- α-Al2O3 (R-3c), La on Al's site next to Y on Al's site, charge -1, spin 1/2, about C1 symmetry, nucleus: Al with 6 O at 1.80 to 1.99 Å, 4.72 Å from the atom with the most spin: HSE06 (remark: the isotropic part lacks core polarization) isotropic ²⁷Al hyperfine coupling a 50.4 MHz, axial ²⁷Al hyperfine coupling b (A∥ = a + 2b) 1.56 MHz